Simulation summary

monoclinic CsPbLuF₆ (space group C2/c) by DFT-PBE => net magnetic moment 0.00 μB per atom
Gd2Zn6Ge3 (space group P-62m) by DFT-PBE => net magnetic moment 0.00 μB per atom
triclinic (PHF₂)(HPOF₂) (space group P1̄) by r²SCAN+rVV10 => net magnetic moment 0.00 μB per atom
rhombohedral Na₂(N₃)F (space group R3̄m) by DFT (r2SCAN) => net magnetic moment 0.00 μB per atom
hexagonal ScCuSi (space group P6̄2m) by DFT (r2SCAN) => net magnetic moment 0.00 μB per atom
rhombohedral LiGa(CO₃)₂ (space group R3̄) by DFT (r2SCAN) => net magnetic moment 0.00 μB per atom
monoclinic YBiWO₆ (space group C2/m) by hybrid DFT (HSE06) => net magnetic moment 0.00 μB per atom
triclinic Sr₆Ni₂ReO₁₂ (space group P1) by r²SCAN+U (remark: the magnetic order is undecided) => net magnetic moment 0.05 μB per atom